First-principles data

At the DFT-PBEsol level, a single Rh adatom at a B step (with a triangular microfacet), with Ge in every second site of its edge, of Rh(111) (remark: the same calculation in r2SCAN+rVV10 missed its lab check on metal adatoms; the adatom is metastable, as it's lower once it enters or rearranges the surface; the added element's arrangement is assumed) shows an adsorption energy at the step's foot, from the free atom (negative if bound) of -5.891 eV.

According to RPBE, a single Cu adatom at an A step (with a square microfacet), with Sn in every second site of its edge, of Cu(111) (remark: the same calculation in r2SCAN+rVV10 missed its lab check on metal adatoms; the adatom is metastable, as it's lower once it enters or rearranges the surface; the added element's arrangement is assumed) has an adsorption energy at the step's foot, from the free atom (negative if bound) of -2.765 eV.

At the r²SCAN+rVV10 level, a Ru(0001) B step with a triangular microfacet, Ag at every third edge position and a single Ru adatom at it (remark: this method missed its lab check on metal adatoms; the adatom is metastable, as it's lower once it enters or rearranges the surface; the program warned about an electronic state; functionals disagree on its spin; the slab's magnetism may be an artefact; the added element's arrangement is assumed) shows an adsorption energy at the step's foot, from the free atom (negative if bound) of -5.819 eV.

According to RPBE, a single Ir adatom at an Al-substituted A-type step of Ir(111), with every second edge atom replaced by Al (remark: the same calculation in r2SCAN+rVV10 missed its lab check on metal adatoms; the adatom is metastable, as it's lower once it enters or rearranges the surface; the added element's arrangement is assumed) has an adsorption energy at the step's foot, from the free atom (negative if bound) of -6.224 eV.